| Formula | Case | Theory | Remark | Segregation energy from the film's middle (negative if favorable) [eV per Nb] |
|---|---|---|---|---|
| vacuum-separated HfO2 (001) slab containing 6 cation planes and constructed from the non-centrosymmetric orthorhombic structure (space group Pca2_1) | polar axis c, 1×2 cell, with 2 × (OH⁻ added on the positive face and H⁺ added on the negative face), doped with 1 Nb for Hf and 1 N for O per 52 Å² cell, dopants in the outermost cation layer at the polarization's positive face | LDA on r2SCAN+rVV10 geometries | the same calculation in r2SCAN+rVV10 missed its lab check; includes a lasting rearrangement of the host | -1.090 |